Calculated properties

compound	symmetry	functional	remark	formation energy from the elements [eV atom⁻¹]
SnSiO4	C2221, No. 20	LAK	doubtful: it includes the strain energy of another functional's geometry	-2.30